Simulation summary

With HSE06, we obtain for LaPbTlSi₃O₉ [P-1] (temperature: 300) a HSE06 lattice thermal conductivity along the most conductive direction at 300 K of 0.87 W/mK, an isotropic average of κl at 300 K in the absence of isotopic disorder (HSE06 Boltzmann transport calculation) of 0.78 W/mK, a 4ph share of the total scattering rate of heat-carrying phonons at 300 K (HSE06 phonon BTE) of 17.6 %, a phonon MFP at 50% of cumulative κL at 300 K from the HSE06 Boltzmann transport equation of 1.7 nm, a 300 K lattice thermal conductivity (LTC) along a from the Peierls–Boltzmann equation using HSE06 of 0.85 W/mK and a lattice thermal conductivity κb at 300 K from HSE06 BTE calculations of 0.73 W/mK.
Calculations on Hf₄Sr₃BaGe₄O₂₀ [P2] (temperature: 300) with HSE06 yield a HSE06 lattice thermal conductivity along the most conductive direction at 300 K of 3.01 W/mK, an isotropic average of κl at 300 K in the absence of isotopic disorder (HSE06 Boltzmann transport calculation) of 2.40 W/mK, a 4ph share of the total scattering rate of heat-carrying phonons at 300 K (HSE06 phonon BTE) of 12.8 %, a phonon MFP at 50% of cumulative κL at 300 K from the HSE06 Boltzmann transport equation of 13.8 nm, a 300 K lattice thermal conductivity (LTC) along a from the Peierls–Boltzmann equation using HSE06 of 2.56 W/mK and a lattice thermal conductivity κb at 300 K from HSE06 BTE calculations of 2.30 W/mK.
Calculations on La₃BaSbSi₃O₁₃ [P2₁] (temperature: 300) with HSE06 yield a HSE06 lattice thermal conductivity along the most conductive direction at 300 K of 0.85 W/mK, an isotropic average of κl at 300 K in the absence of isotopic disorder (HSE06 Boltzmann transport calculation) of 0.82 W/mK, a 4ph share of the total scattering rate of heat-carrying phonons at 300 K (HSE06 phonon BTE) of 19.3 %, a phonon MFP at 50% of cumulative κL at 300 K from the HSE06 Boltzmann transport equation of 10.5 nm, a 300 K lattice thermal conductivity (LTC) along a from the Peierls–Boltzmann equation using HSE06 of 0.85 W/mK and a lattice thermal conductivity κb at 300 K from HSE06 BTE calculations of 0.81 W/mK.
With HSE06, we obtain for USr₃O₆ [P2₁/c] (temperature: 300) a HSE06 lattice thermal conductivity along the most conductive direction at 300 K of 1.69 W/mK, an isotropic average of κl at 300 K in the absence of isotopic disorder (HSE06 Boltzmann transport calculation) of 1.64 W/mK, a 4ph share of the total scattering rate of heat-carrying phonons at 300 K (HSE06 phonon BTE) of 23.4 %, a phonon MFP at 50% of cumulative κL at 300 K from the HSE06 Boltzmann transport equation of 11.5 nm, a 300 K lattice thermal conductivity (LTC) along a from the Peierls–Boltzmann equation using HSE06 of 1.69 W/mK and a lattice thermal conductivity κb at 300 K from HSE06 BTE calculations of 1.64 W/mK.
With HSE06, we obtain for Ta₂Hf₂CaSr₂O₁₂ [P1] (temperature: 300) a HSE06 lattice thermal conductivity along the most conductive direction at 300 K of 2.74 W/mK, an isotropic average of κl at 300 K in the absence of isotopic disorder (HSE06 Boltzmann transport calculation) of 2.48 W/mK, a 4ph share of the total scattering rate of heat-carrying phonons at 300 K (HSE06 phonon BTE) of 17.3 %, a phonon MFP at 50% of cumulative κL at 300 K from the HSE06 Boltzmann transport equation of 8.3 nm, a 300 K lattice thermal conductivity (LTC) along a from the Peierls–Boltzmann equation using HSE06 of 2.66 W/mK and a lattice thermal conductivity κb at 300 K from HSE06 BTE calculations of 2.11 W/mK.
With HSE06, we obtain for Nb₂PbO₆ [C2/c] a HSE06 lattice thermal conductivity along the most conductive direction at 300 K of 3.54 W/mK.
With HSE06, we obtain for La₄BaSi₃O₁₃ [P2₁/m] a HSE06 lattice thermal conductivity along the most conductive direction at 300 K of 1.61 W/mK.
Calculations on Y₃LaBaSi₃O₁₃ [P-3] with HSE06 yield a HSE06 lattice thermal conductivity along the most conductive direction at 300 K of 1.64 W/mK.
With HSE06, we obtain for LuLa₃BaSi₃O₁₃ [P2₁] (temperature: 300) a HSE06 lattice thermal conductivity along the most conductive direction at 300 K of 1.48 W/mK, an isotropic average of κl at 300 K in the absence of isotopic disorder (HSE06 Boltzmann transport calculation) of 1.33 W/mK, a 4ph share of the total scattering rate of heat-carrying phonons at 300 K (HSE06 phonon BTE) of 17.1 %, a phonon MFP at 50% of cumulative κL at 300 K from the HSE06 Boltzmann transport equation of 18.8 nm, a 300 K lattice thermal conductivity (LTC) along a from the Peierls–Boltzmann equation using HSE06 of 1.39 W/mK and a lattice thermal conductivity κb at 300 K from HSE06 BTE calculations of 1.19 W/mK.
With HSE06, we obtain for LaBaTlSi₃O₉ [P-1] (temperature: 300) a HSE06 lattice thermal conductivity along the most conductive direction at 300 K of 0.86 W/mK, an isotropic average of κl at 300 K in the absence of isotopic disorder (HSE06 Boltzmann transport calculation) of 0.76 W/mK, a 4ph share of the total scattering rate of heat-carrying phonons at 300 K (HSE06 phonon BTE) of 16.7 %, a phonon MFP at 50% of cumulative κL at 300 K from the HSE06 Boltzmann transport equation of 1.7 nm, a 300 K lattice thermal conductivity (LTC) along a from the Peierls–Boltzmann equation using HSE06 of 0.74 W/mK and a lattice thermal conductivity κb at 300 K from HSE06 BTE calculations of 0.72 W/mK.
With HSE06, we obtain for YBaTlSi₃O₉ [P-1] (temperature: 300) a HSE06 lattice thermal conductivity along the most conductive direction at 300 K of 1.40 W/mK, an isotropic average of κl at 300 K in the absence of isotopic disorder (HSE06 Boltzmann transport calculation) of 1.22 W/mK, a 4ph share of the total scattering rate of heat-carrying phonons at 300 K (HSE06 phonon BTE) of 13.0 %, a phonon MFP at 50% of cumulative κL at 300 K from the HSE06 Boltzmann transport equation of 3.7 nm, a 300 K lattice thermal conductivity (LTC) along a from the Peierls–Boltzmann equation using HSE06 of 1.25 W/mK and a lattice thermal conductivity κb at 300 K from HSE06 BTE calculations of 1.12 W/mK.
Calculations on GaTlSi₂O₆ [P1] (temperature: 300) with HSE06 yield a HSE06 lattice thermal conductivity along the most conductive direction at 300 K of 1.63 W/mK, an isotropic average of κl at 300 K in the absence of isotopic disorder (HSE06 Boltzmann transport calculation) of 1.20 W/mK, a 4ph share of the total scattering rate of heat-carrying phonons at 300 K (HSE06 phonon BTE) of 34.8 %, a phonon MFP at 50% of cumulative κL at 300 K from the HSE06 Boltzmann transport equation of 1.7 nm, a 300 K lattice thermal conductivity (LTC) along a from the Peierls–Boltzmann equation using HSE06 of 0.84 W/mK and a lattice thermal conductivity κb at 300 K from HSE06 BTE calculations of 1.63 W/mK.